Simulation summary

Formula & Space group & Theory & Result \\
\hline
SrTaGe3 & P63/mmc & r²SCAN & unsigned quadrupole coupling constant (QCC) of Ta 1384 MHz; highest pure quadrupole resonance frequency of tantalum 297 MHz; zz component of the Ge electric-field-gradient tensor in its principal axis system 4.78 ×10²¹ V/m²; Ge quadrupolar asymmetry parameter η$_Q$ 0.67; unsigned quadrupole coupling constant (QCC) of Ge 22.6 MHz; highest pure quadrupole resonance frequency of germanium 3.63 MHz \\
monoclinic URb$_{2}$I$_{6}$ & P2$_{1}$/c & r2SCAN+U & occupied I 5p band centre relative to the VBM -1.18 eV \\
triclinic C$_{20}$H$_{14}$CuN$_{10}$O$_{14}$S$_4$ & P$\bar{1}$ & r2SCAN+rVV10 & N 2p orbital occupancy per atom 2.4; occupied N 2p band centre relative to the VBM -6.36 eV; H 1s orbital occupancy per atom 0.6; occupied H 1s band centre relative to the VBM -5.42 eV; S 3p orbital occupancy per atom 3.8; occupied S 3p band centre relative to the VBM -3.35 eV \\
HfPdGa & P-62c & r²SCAN & calculated band gap in the presence of spin-orbit coupling 0.00 eV \\